First-principles data

[RPBE//r2SCAN+rVV10] initially clean NbN(100) after adsorption of 10.3 H atoms per nm², reaction H(g) → H(surface), 0.78 nm² supercell (remark: not checked against measurements; a rebuilt layer, which a real surface needn't reach): mean reaction energy (from zero up to this coverage) = -2.26 eV